First-principles data

crystal  space group  system  theory  remark  result  expt.
orthorhombic TaScO₄  Cmmm  neutral O vacancy (V_{O}) (next to 1 Sc and 2 Ta), under -1.6% of biaxial strain in the (001) plane ({001} on the underlying tetragonal axes), 24-atom cell  PBE  -  calculated largest energy gap near the Fermi level 2.209 eV; calculated HOMO-LUMO gap 0.164 eV  -
hexagonal InCuS₂  P6₃/mmc  neutral S vacancy (V_{S}), 32-atom cell, from the pure elements  RPBE  doubtful  formation energy E_f 2.30 eV  -
MnP-type ZrTe  -  (100)-oriented surface, 11.1 Å film  PBE  -  surface energy σ 1.28 J/m²  -
CdNiO2  R-3m  neutral Ni vacancy, 32-atom cell, from the pure elements  PBE  -  formation energy E_f 1.52 eV  -
rhombohedral In₂AlScO₆  R3  -  PBE  doubtful: it includes the strain energy of another functional's geometry  formation energy per atom -2.30 eV per atom  -
nickeline (NiAs)  P6₃/mmc  -  PBE  -  density of states within about 0.4 eV of the Fermi energy 0.603 states/eV per atom  -
monoclinic Al₆NbTa  C2/m  -  PBE  -  lowest optical-branch frequency at the BZ center (negative for an imaginary mode) 141.8 cm-1  -
beta-Ge₃N₄  -  -  HSE06@PBE  -  calculated VBM–CBM gap 3.28 eV  -
rhombohedral In₃ScO₆  R3  -  PBEsol  -  a-axis lattice constant 5.464 Å; lattice parameter c 14.50 Å  -
β-Si₃N₄  -  C substitutional on N (C_{N}) (site 1 of 2), 3.12% C  PBE  -  net magnetic moment of the simulation cell (spin only) 1 μB; largest single-site spin moment (m_max) 0.227 μB  -
2H-WSSe  -  atomically thin sheet, 1 layer  r2SCAN+rVV10  doubtful: it includes the strain energy of another functional's geometry  formation energy per atom -0.71 eV per atom  -
orthorhombic InPt₂As  Pmn2₁  -  MACE-MPA-0 (machine-learned potential)  -  formation energy per atom -0.40 eV per atom  -
monoclinic TiZrHf₄N₆  C2/m  -  PET-OMat-S (machine-learned potential)  -  cell volume per atom 11.5 Å3/atom  -
white tin (Sn)  -  (100)-oriented surface, 8.9 Å film  PBE  -  surface energy σ 0.40 J/m²  Sn (I41/amd): mean surface energy 0.685 J/m² (in Sn vapour, wire stretching)
zinc-blende AlAs  -  (110)-oriented surface, 8.0 Å film  PBE+D3(BJ)  -  calculated smallest valence-to-conduction band gap at the same k-point 1.746 eV  bulk AlAs (zincblende, F-43m): smallest direct gap 3.02 eV (300 K)
tetragonal ZnMgF₄  P-42₁m  (100)-oriented surface, 4.7 Å film  PBEsol  -  calculated VBM–CBM gap 5.00 eV  -
trigonal Hg₂SeTe  P3m1  (11-20)-oriented surface, 9.1 Å film  PBE  -  mean nearest-neighbor separation 2.699 Å; height difference between the highest and lowest nuclei in the film 7.585 Å; minimum atomic pair distance r_min 2.638 Å  -
GeSb2Se4  -  As substituting for Se (next to 3 Sb) in a sheet, under +2.4% of biaxial strain in its plane, 25% As  r2SCAN  doubtful  electron work function 5.91 eV  -
trigonal In₂SeS  P3m1  atomically thin sheet, 3 layers  LDA  doubtful  CBM depth below vacuum 5.26 eV  -
monoclinic Sb₄AsTe₄Br  Cm  atomically thin sheet, 2 layers  PBE+D3(BJ)  -  cleavage energy E_cl 0.44 J/m²  -
rhombohedral Ga  R-3m  (0001)-oriented surface, 12.3 Å film  PBEsol  -  density of states within about 0.2 eV of the Fermi energy 0.463 states/eV per atom  -
orthorhombic Ni₂RuSi₆  Immm  neutral Ru interstitial (Ruᵢ), 36-atom cell, from the pure elements  r2SCAN  doubtful: it includes the strain energy of another functional's geometry  formation energy E_f -0.33 eV  -
Ga3Al2As5  Cm  P substituting for As (site 5 of 5), 1 in 15  HSE06@PBE  -  calculated largest energy gap near the Fermi level 1.904 eV; calculated HOMO-LUMO gap 1.904 eV  Al0.40Ga0.60As (alloy, F-43m): band gap 1.92 eV (film, 296 K, band-edge photoluminescence peak energy, composition by AES)
tetragonal Pb₃Si₂C  I-4m2  -  LDA  -  density of states within about 0.4 eV of the Fermi energy 0.220 states/eV per atom  -
monoclinic Al₂In₃P₄As  Cm  neutral P interstitial (Pᵢ), 30-atom cell, from the pure elements  r2SCAN  -  formation energy E_f 3.67 eV  -
tetragonal Hf₂PbSrO₆  I-42m  vanadium substitutional on Hf, 1 in 8  PBE  -  net magnetic moment of the simulation cell (spin only) 1 μB; largest single-site spin moment (m_max) 1.060 μB  -
Hf₃Sc  -  (0001) surface slab, about 10 Å thick  PBE  -  density of states within about 0.2 eV of the Fermi energy 1.334 states/eV per atom  -
3R-Nb₂CS₂  -  P substitutional on S (P_{S}), 1 in 14  PET-OMat-S (machine-learned potential)  doubtful: it includes the strain energy of another functional's geometry  substitutional energy 1.55 eV  -
tetragonal Co₂Fe  I4/mmm  (001)-oriented surface, 15.9 Å film  LDA  -  density of states within about 0.2 eV of the Fermi energy 1.394 states/eV per atom; degree of spin polarisation around E_F -36.88 %; largest single-site spin moment (m_max) 2.323 μB  -
CdI2-type MgI2  P-3m1  sheet, 4 layers  PBE+D3(BJ)  -  cleavage energy E_cl 0.22 J/m²  -
Mg2CdCl6  P-31m  -  PBE0  doubtful: it includes the strain energy of another functional's geometry  alloy formation enthalpy from the P-3m1 parent compounds MgCl₂ and CdCl₂ 6.392 meV atom⁻¹  -
monoclinic MoZr₂HfC₄  Cm  -  PET-OMAD-S (machine-learned potential)  without LO-TO splitting  ω_max(Γ) 680 cm-1  -